Computed values

At the r2SCAN meta-GGA level, Cu3Pt4Fe2 (No. 12) shows a site moments (Fe) of 3.38 μB.
At the r2SCAN meta-GGA level, TlPuAs2O8 (No. 12) shows a site moments (Pu) of 2.77 μB.
According to r²SCAN+rVV10, UHg2Se2 (No. 12) has a site moments (U) of 2.34 μB and a site moments (Se) of -0.07 μB.
At the r2SCAN meta-GGA level, RuSrBa2O6 (No. 225) shows a site moments (Ru) of 1.08 μB and a site moments (O) of 0.06 μB.